At the DFT (PBEsol) level, the (11-20) surface of TiV3C2P2 (P3m1) (4.6 Å film) shows a density of states within about 0.2 eV of the Fermi level of 0.667 states/eV per atom. According to DFT (r2SCAN), the (010) surface of Sc2VC2 (C2/c) (4.8 Å film) has a density of states within about 0.2 eV of the Fermi level of 0.890 states/eV per atom.